Computed values

bilayer of WSiGeN4 (N-Ge-N-W-N-Si-N from the bottom) on MoSi2N4 in AbBcBbA AcCbCcA stacking, site order bottom to top, uppercase = anion, coherently strained layers; HSE06-D3(BJ) on r²SCAN+rVV10 geometries (remark: not checked against measurements; sensitive to the layer spacing, which this method didn't relax); stacking energy relative to AbBcBbA BaAcAaB: 114.88 meV per unit cell